First-principles data

MgInAlO4 in R3m, -2.4% uniaxial strain along [0001] | PBEsol | volume per atom 11 Å3/atom
tetragonal ZrSnSr2O6 in P4/mmm, tetragonal, at 6 GPa | CHGNet 0.3.0+D3(BJ) (machine-learned potential) | volume per atom 14 Å3/atom